Calculated properties

gas-phase dissociation SiMe2(SMe)⁻ → SiMe2 + SMe⁻
functional: ωB97M-V//ωB97X-D3(BJ)
remark: not checked against measurements
D(0 K): 2.14 eV

Ge(110) surface with each topmost Ge atom bonded to one H atom, etch step (*Ge)(*GeH)2GeF + HF(g) + NH3(g) → (*Ge)(*GeH)GeF2 + *GeH2 + NH3(g) (HF breaking the Ge-Ge chain bond, with NH3 as the proton's relay), simulation cell of 1.36 nm²
functional: r2SCAN+rVV10
lower-bound value of the transition structure's imaginary frequency: 582 cm⁻¹

gas-phase dissociative ionization e⁻ + SiMe2Br2 → SiMe2Br⁺ + Br + 2 e⁻
functional: r2SCAN-D4//ωB97X-D3(BJ)
remark: not checked against measurements
thermodynamic threshold energy at 0 K: 10.84 eV

t-phase Hf₀.₅Zr₀.₅O₂ (P42/nmc) with 6.25% Ba (cation-site basis) and 3.12% compensating O vacancies (O-site basis), εxx = εyy = +2% referred to the polar phase's (111) plane, this phase's own lowest-energy orientation, one SQS realization, Hf₁₅Zr₁₅Ba₂O₆₂
functional: DFT (LDA)
remark: not checked against measurements; the tetragonal cell is distorted, and is tetragonal only on average
shortest cell edge in the pseudocubic setting: 5.095 angstrom
intermediate pseudocubic lattice constant: 5.142 angstrom
max(apc, bpc, cpc): 5.175 angstrom

model native oxide of Cu: Cu₂O(100), bridging OH coverage 5.6 per nm², reaction Mo(cht)(CO)3 → Mo(cht)(CO)2* + CO (Mo(cht)(CO)3 = tricarbonyl(cycloheptatriene)molybdenum), 10 Pa gas pressure, 1.43 nm² cell
functional: transition-state theory on r2SCAN+rVV10
remark: this method missed its lab check on sticking probabilities
log10 of the site-normalized net reaction rate in s⁻¹ at 150 °C, with competing channels neglected: -6.6
log10 of the site-normalized net reaction rate in s⁻¹ at 250 °C, with competing channels neglected: -5.7
log10 of the site-normalized net reaction rate in s⁻¹ at 350 °C, with competing channels neglected: -5.1
log10 of the site-normalized net reaction rate in s⁻¹ at 450 °C, with competing channels neglected: -4.6

H-covered InP(001), 2×2 reconstructed, reaction Zn(CH3)2(g) + H* → ZnCH3* + CH4(g) (exchange with a surface group; the molecule's C atom bonds to the surface group's H atom, and the rest of the molecule stays on the surface) at a surface P atom, dimers with one H each, 1.39 nm² simulation cell
functional: HSE06-D3(BJ)//r2SCAN+rVV10
remark: not checked against measurements
activation energy with respect to the adsorbed reactant: 1.13 eV
ΔE‡ measured from the infinitely separated reactants: 0.43 eV
reverse activation barrier measured from the adsorbed final state: 1.94 eV
maximum uphill energy along the full pathway through desorption, from any state to any later one: 1.13 eV

a single Ru adatom at an A step (with a square microfacet), with In in every third site of its edge, of Ru(0001)
functional: DFT-PBEsol
remark: the same calculation in r2SCAN+rVV10 missed its lab check on metal adatoms; the added element's arrangement is assumed; one such structure, met by chance
adsorption energy vs. the gas-phase atom in the incorporated or restructured geometry: -7.687 eV

MoO(HCl)(NH)* on the Mo/N-terminated β-Mo₂N(001) surface
functional: rev-vdW-DF2
remark: this method missed its lab check; some starts fell apart, so it may be short-lived
energy of formation from Mo(s), HCl(g), NH₃(g), H₂O(g) and H₂(g): -1.74 eV

atomic Cl adsorbed on N-terminated ε-TaN(10-11)
functional: rev-vdW-DF2
ΔZPE of adsorption: 0.03 eV
net charge of the adsorbed species by Bader analysis: -0.64 e
Δφ on adsorption at 1.12 nm² per adsorbate: 0.18 eV
maximum harmonic vibrational wavenumber of the adsorbate: 263 cm⁻¹

clean (111) surface of copper, reaction Hf(NEtMe)4 → C12H31HfN4* + H* (by C-H scission; Hf(NEtMe)4 = tetrakis(ethylmethylamido)hafnium) at a full inhibitor layer of acetic acid (bound by AcOH → C2H3O2* + ½ H2; 6.7 per nm²), less one molecule per cell,, A = 1.48 nm² per cell
functional: r2SCAN+rVV10
remark: an unconfirmed saddle; the inhibitors move aside, over an unknown barrier
q_Bader of the reacting Cu atom at the transition state: 0.10 e
q_Bader of the reacting C atom at the transition state: 0.54 e
q_Bader of the reacting H atom at the transition state: -0.24 e

H-terminated Si(001)-(2×1) under −3.0% in-plane strain, reaction SiH2(g) + H* → SiH3* (insertion in a surface bond) at a surface Si atom, A = 2.22 nm² per surface cell
functional: r2SCAN+rVV10
remark: not checked against measurements; a structure isn't fully relaxed
E_ads before reaction (negative = bound): -1.19 eV
energy of the product relative to the separated reactants: -2.98 eV

amorphous-phase InGaZnO₄, O atom (bonded to 1 In, 1 Ga and 1 Zn; 3.92 Å from the defect) at an O vacancy holding two H (charge 0; as two H on metals; the missing O was bonded to 1 Ga and 2 Zn; nearest metals Zn at 1.5 Å, Zn at 2.7 Å, Zn at 2.8 Å, Zn at 3.5 Å and Ga at 3.5 Å)
functional: HSE06 on r2SCAN geometries
remark: such values missed their lab check; a learned potential made the glass; the structure isn't a minimum in HSE06; includes a lasting rearrangement of the glass
¹⁷O quadrupolar coupling constant C_Q: 5.34 MHz

gaseous WCl5(NEtMe)⁺, doublet, cation of: pentachloro(ethylmethylamido)tungsten
functional: ωB97X-D3(BJ)
remark: the ion is at best metastable
length of the shortest bond between central W and ligand Cl: 2.202 angstrom
longest centre–ligand distance r_max(W–Cl): 2.253 angstrom
W–N distance: 2.226 angstrom
narrowest Cl–W–Cl angle: 89 °
maximum bond angle θ(Cl-W-Cl): 171 °
smallest Cl–W–N valence angle: 82 °

interstitial H in amorphous In-Zn-O with an In/Zn atomic ratio of 1/2, q = -1, H attached to an O that binds Zn at 2.07 Å, In at 2.25 Å and In at 2.26 Å, with the second-nearest O 1.74 Å from H
functional: DFT-r2SCAN
remark: a learned potential made the glass; this method's wavenumbers just missed their lab check
harmonic O-H stretching frequency: 3141 cm⁻¹
O–H bond length: 0.993 angstrom
Bader charge on H: 0.59 e

amorphous indium gallium zinc oxide with an atomic ratio of In:Ga:Zn = 3:1:2, Ga atom (bonded to 4 O; 3.40 Å from the defect) at interstitial H (charge -1; as H on metal; nearest metals Zn at 1.6 Å, Zn at 1.7 Å, Ga at 3.1 Å, In at 3.3 Å and In at 3.3 Å)
functional: DFT-r2SCAN
remark: such values missed their lab check; a learned potential made the glass; usually not the lowest form at this charge
⁷¹Ga quadrupolar coupling constant C_Q: 10.6 MHz
EFG asymmetry parameter η: 0.53

clean (10-10)-oriented GaN surface, surface Ga atom (bonded to 3 N, and to O of the adsorbate; level with the adsorbate-free surface's top heavy atom) beside the adsorbed product of the step MoO2Cl2 → MoO2Cl* + Cl*, areal coverage of 1.01 per square nanometer
functional: PBEsol ΔSCF on r2SCAN+rVV10 geometries
remark: its lab check passed, but had no case like this; the product may have lower forms
Ga 2p3/2 core-level shift with respect to the substrate line: 0.15 eV

the gas-phase dissociative electron attachment e⁻ + WO(NMe2) → WO + NMe2⁻
functional: PBE0-D3(BJ)//ωB97X-D3(BJ)
remark: not checked against measurements; a ground state's spin is unsure
thermodynamic threshold energy at 0 K: 3.31 eV

dimerized Si₀.₅Ge₀.₅(100)-(2×1) with all dimer atoms singly capped by hydrogen, etch step (*GeH)(*Si)2SiF + HF(g) + H2O(g) → (*GeH)(*Si)SiF2 + *SiH + H2O(g) (HF breaking the Si-Si back bond, with H2O as the proton's relay), Si site, nearest neighbors before the step: F 1.62 Å, Si 2.35 Å, Si 2.36 Å, Ge 2.46 Å, bond broken: 2.36 Å, cell area: 1.22 nm²
functional: rev-vdW-DF2//r2SCAN+rVV10
remark: not checked against measurements; one random arrangement of the alloy
E_coads (both molecules before reaction, negative when bound): -0.87 eV
reaction energy from separated reactants to separated products: -0.84 eV
reaction energy ΔEr (free reactants to adsorbed products, desorption excluded): -1.14 eV
E_des of the gaseous product: 0.30 eV

Pca2_1 HfO₂ (111) slab in vacuum (5 cation layers), polar along c, added F⁻/H⁺ ion pairs at 1 per 45 Å² cell, anion on the positive face and cation on the negative
functional: one-shot HSE06 on r2SCAN+rVV10 orbitals and geometries
remark: not checked against measurements; sensitive to the arrangement of H; the k-mesh can miss a band edge
electron affinity from the bulk CBM at the positive polar surface: 2.47 eV
EA (bulk band edge, negative polar face): 1.04 eV

MoF* on Mo(321)
functional: r2SCAN+rVV10//rev-vdW-DF2
remark: the same calculation in rev-vdW-DF2 missed its lab check
formation energy relative to Mo(s), HF(g) and H₂(g): -1.25 eV

amorphous In-Ga-Zn oxide (In:Ga:Zn = 10:1:1), Ga atom (neighbours O at 1.83, 1.84, 1.85 and 1.88 Å; nearest metal In at 3.20 Å), defect-free, quenched sample 4
functional: DFT-r2SCAN
remark: not checked against measurements; a learned potential made the glass
Ga 1s binding energy shift without final-state effects, relative to the Ga average in the defect-free film: 0.31 eV

cyclo[C(CHCH₂)CHCHCHCH] on Si-terminated IrSi(011) (axes b < a < c)
functional: optB88-vdW//rev-vdW-DF2
remark: the same calculation in rev-vdW-DF2 missed its lab check
formation energy referenced to gas-phase CH₄ and H₂: 6.76 eV

gaseous W4Cl16S4, from the crystal with space group P21/c, 2 formula units per primitive cell
functional: rev-vdW-DF2
total dipole moment: 0.00 D
harmonic wavenumber of the lowest-frequency vibrational mode: 4 cm⁻¹
average W–S bond length: 2.100 angstrom
average W–Cl bond length: 2.485 angstrom

gaseous GeCl2(NHMe2)⁺, doublet, cation of: dichloro(dimethylamine)germanium
functional: ωB97X-D3(BJ)
Hirshfeld partial charge on germanium: 0.49 e
partial charge per Cl atom (Hirshfeld): -0.03 e
Hirshfeld charge on the dimethylamine ligand: 0.56 e
Hirshfeld atomic spin population of germanium: 0.61
Hirshfeld spin density on each chlorine atom: 0.14
Hirshfeld spin population on the dimethylamine ligand: 0.11

clean TiN (100) facet, reaction acetone → C3H5O* + H* (by C-H scission, with the H going to the surface's N), 10 Pa gas pressure, 1.16 nm² cell
functional: transition-state theory on rev-vdW-DF2//r2SCAN+rVV10
remark: this method missed its lab check on sticking probabilities; its electronic state is in doubt; the product can fall back, so it assumes a further step that takes 1 s; with estimated vibrations
log10 of the site-normalized net reaction rate in s⁻¹ at 150 °C, with competing channels neglected: -6.8
log10 of the site-normalized net reaction rate in s⁻¹ at 250 °C, with competing channels neglected: -8.1
log10 of the site-normalized net reaction rate in s⁻¹ at 350 °C, with competing channels neglected: -9.0
log10 of the site-normalized net reaction rate in s⁻¹ at 450 °C, with competing channels neglected: -9.6

amorphous indium gallium zinc oxide with an atomic ratio of In:Ga:Zn = 1:1:2, Zn atom (bonded to 3 O and 1 H; to 4 O without the defect; 1.69 Å from the defect) at an O vacancy holding one H (charge -1; as H on metal; the missing O was bonded to 1 In, 1 Ga and 2 Zn; nearest metals Zn at 1.9 Å, Zn at 1.9 Å, In at 2.5 Å, Ga at 2.9 Å and In at 3.4 Å)
functional: HSE06 on r2SCAN geometries
remark: such values missed their lab check; a learned potential made the glass; it may ionize in a larger cell; metals trap two of the electrons, and in HSE06 such forms are almost never as stable as charge +1; includes a lasting rearrangement of the glass
nuclear quadrupole coupling constant C_Q of ⁶⁷Zn: -13.6 MHz

zinc-blende BP (F-43m), interstitial W
functional: DD-RSH-CAM
remark: a lower state may be missing; spin-orbit coupling matters here, and is left out; less sure for a partly filled d or f shell; this method missed its lab check
transition level ε(+/0) measured from the VBM: 0.76 eV
donor ionization energy (+/0): 1.20 eV

bare WC(0001), ending in W, etch step SF6(g) → 3 F (each on 1 W) + SF3 (near the surface, with no covalent bond to it), where the SF3 is held as a cation (SF6 breaking its S-F bond), surface area of 0.88 nm² per cell
functional: r2SCAN+rVV10
ΔZPE of activation from the adsorbed state: -0.10 eV
ZPE(TS) − ZPE(separated reactants): -0.09 eV
ΔZPE of adsorption before reaction: 0 eV
reaction ZPE change, ΔZPE_rxn (product minus separated reactants): -0.16 eV

formation of GeF₄ and Ge(OH)₄ from HF and Ge(OH)₃(OGeF₃) in aqueous solution, 1 M in pure H2O, no dissociation, no explicit solvent waters
functional: LC-ωPBE-D3(BJ)/SMD//B3LYP-D4
remark: checked against only a few measurements; the continuum hydrates HF too weakly
Gibbs free energy change for the reaction at 25 °C: -5.6 kJ/mol

gaseous Sr(O2CH)2, name: bis(formato)strontium
functional: binary-encounter-Bethe (BEB) theory on Hartree-Fock orbitals with an ωB97M-V threshold
remark: not checked against measurements
total electron-impact ionization cross section at 100 eV: 11.6 Å²
total electron-impact ionization cross section at 200 eV: 9.89 Å²
total electron-impact ionization cross section at 500 eV: 6.13 Å²
total electron-impact ionization cross section at 1000 eV: 3.80 Å²

pair of neutral Ar and Zr atoms in vacuum, lowest state identified, negative values mean the zirconium end is negative
functional: scalar-relativistic r2SCAN
net electric dipole at a pair distance of 2 Å: -1.81 D
net electric dipole at a pair distance of 2.2 Å: -2.17 D
net electric dipole at a pair distance of 2.4 Å: -2.02 D
net electric dipole at a pair distance of 2.6 Å: -1.79 D
net electric dipole at a pair distance of 2.8 Å: -1.50 D
net electric dipole at a pair distance of 3 Å: -1.20 D

aluminum antimonide, As_Sb, neutral charge state
functional: DFT-HSE06
shortest As–Al distance around As (×4): 2.52 angstrom
force constant k of the As–Al stretch (4 nearest Al atoms): 4.6 eV/Å²